Computed values

Task: estimate the optB88-vdW result for a neutral missing Se atom (V(Se)) in trigonal TiSeS in P-3m1 (periodic cell with 24 atoms) (remark: doubtful).
Answer: near-Fermi-level density of states (DOS, window half-width ≈ 0.4 eV) 0.425 states/eV per atom

Q: What does DFT (r2SCAN) give for a Pt substitutional on Rh (Pt(Rh)) in tetragonal YRh2Si2 in I4/mmm (sublattice concentration 1/10)?
A: The near-Fermi-level density of states (DOS, window half-width ≈ 0.4 eV) is 0.416 states/eV per atom.

Task: estimate the rSCAN result for β-tin silicon.
Answer: near-Fermi-level density of states (DOS, window half-width ≈ 0.4 eV) 0.300 states/eV per atom

Task: estimate the r²SCAN+D3(BJ) result for a neutral Si vacancy (4-fold site) in SrAuSi3 in I4mm (under +0.75% of biaxial strain in the (001) plane (on the ordered crystal's own axes), 25-atom cell).
Answer: near-Fermi-level density of states (DOS, window half-width ≈ 0.4 eV) 0.290 states/eV per atom

Q: What does DFT (PBEsol) give for a Ti substitutional on Zr (Ti(Zr)) (site 2 of 2) in rhombohedral Hf2Zr2NbN5 in R3m (25% Ti doping)?
A: The near-Fermi-level density of states (DOS, window half-width ≈ 0.4 eV) is 0.351 states/eV per atom.

Q: What does DFT (r2SCAN) give for Br substituting for Se in Zr2As3Se in P4mm (1 in 4)?
A: The near-Fermi-level density of states (DOS, window half-width ≈ 0.4 eV) is 0.247 states/eV per atom.

Q: What does revPBE give for hexagonal TaMnFe4 in P63mc?
A: The near-Fermi-level density of states (DOS, window half-width ≈ 0.4 eV) is 1.024 states/eV per atom, the spin polarization around the Fermi energy is 0.18 % and the maximum local spin moment is 3.189 Bohr magnetons.

Q: What does DFT (LDA) give for a neutral missing W atom (V(W)) (next to 3 C and 3 N) in trigonal NbW2C2N in P3m1 (periodic cell with 24 atoms)?
A: The near-Fermi-level density of states (DOS, window half-width ≈ 0.4 eV) is 0.372 states/eV per atom.

Task: estimate the DFT (PBE) result for Hf substituting for Ta (3-fold site) in TaNbN2 in P-6 (1 in 9).
Answer: near-Fermi-level density of states (DOS, window half-width ≈ 0.4 eV) 0.107 states/eV per atom

Task: estimate the vdW-DF-cx result for Sb substituting for Se (site 2 of 4) in Pt5S2Se8 in P-3m1 (12.5% Sb).
Answer: near-Fermi-level density of states (DOS, window half-width ≈ 0.4 eV) 0.291 states/eV per atom

Task: estimate the revTPSS result for a Pd substitutional on Ru (Pd(Ru)) in tetragonal RuNiSi4 in P4/mmm (sublattice concentration 1/4).
Answer: near-Fermi-level density of states (DOS, window half-width ≈ 0.4 eV) 0.274 states/eV per atom

Task: estimate the DFT (PBE) result for neutral antisite Nb on the Ta sublattice (Nb(Ta)) (3-fold site) in orthorhombic Ta2NbN3 in Pmc21 (periodic cell with 24 atoms).
Answer: near-Fermi-level density of states (DOS, window half-width ≈ 0.4 eV) 0.128 states/eV per atom

Task: estimate the PBE+D3(BJ) result for a Nb substitutional on Mo (Nb(Mo)) in hexagonal MoVS4 in P-6m2 (sublattice concentration 1/4).
Answer: near-Fermi-level density of states (DOS, window half-width ≈ 0.4 eV) 0.414 states/eV per atom, spin polarization around the Fermi energy -19.04 %, total magnetization of the cell 3.197 Bohr magnetons and maximum local spin moment 0.759 Bohr magnetons

Task: estimate the DFT (PBE) result for a Cd substitutional on Al (Cd(Al)) (next to 10 Al and 2 Ni) in orthorhombic NiAl3 (nickel trialuminide) in Cmmm (sublattice concentration 1/24).
Answer: near-Fermi-level density of states (DOS, window half-width ≈ 0.4 eV) 0.433 states/eV per atom

Q: What does r²SCAN+rVV10 give for a Ga substitutional on Li (Ga(Li)) in tetragonal NiCu2Li in P4/mmm (sublattice concentration 1/8)?
A: The near-Fermi-level density of states (DOS, window half-width ≈ 0.4 eV) is 0.403 states/eV per atom.

Q: What does DFT (LDA) give for orthorhombic MoSeTe in Pmn21?
A: The near-Fermi-level density of states (DOS, window half-width ≈ 0.4 eV) is 0.355 states/eV per atom.

Task: estimate the SCAN result for neutral interstitial Pt (Pt(i)) in trigonal PtSeTe in P3m1 (periodic cell with 27 atoms).
Answer: near-Fermi-level density of states (DOS, window half-width ≈ 0.4 eV) 0.351 states/eV per atom

Task: estimate the DFT (LDA) result for MnP-type platinum silicide.
Answer: near-Fermi-level density of states (DOS, window half-width ≈ 0.4 eV) 0.242 states/eV per atom

Q: What does optB88-vdW give for a neutral missing Pt atom (V(Pt)) in trigonal SnPtSSe3 in P3m1 (periodic cell with 24 atoms) (remark: doubtful)?
A: The near-Fermi-level density of states (DOS, window half-width ≈ 0.4 eV) is 0.305 states/eV per atom.

Task: estimate the DFT (PBEsol) result for a Hf substitutional on Na (Hf(Na)) in tetragonal NaAlGe in P4/nmm (12.5% Hf doping).
Answer: near-Fermi-level density of states (DOS, window half-width ≈ 0.4 eV) 0.323 states/eV per atom

Task: estimate the DFT (PBE) result for rhombohedral Pt4Bi3Sb5 in R3.
Answer: near-Fermi-level density of states (DOS, window half-width ≈ 0.4 eV) 0.290 states/eV per atom and PtBi2–PtSb2 mixing energy (Pa-3 endmembers as reference) 9.960 meV per atom

Task: estimate the revPBE result for a neutral missing Ta atom (V(Ta)) in cubic TaNiSi in F-43m (periodic cell with 24 atoms).
Answer: near-Fermi-level density of states (DOS, window half-width ≈ 0.4 eV) 0.402 states/eV per atom

Task: estimate the vdW-DF-cx result for fcc copper.
Answer: near-Fermi-level density of states (DOS, window half-width ≈ 0.4 eV) 0.271 states/eV per atom

Task: estimate the DFT (PBEsol) result for monoclinic Ge2CSi5 in Pm.
Answer: near-Fermi-level density of states (DOS, window half-width ≈ 0.4 eV) 0.148 states/eV per atom and Ge3Si5–C3Si5 mixing energy (Amm2 endmembers as reference) 178.5 meV per atom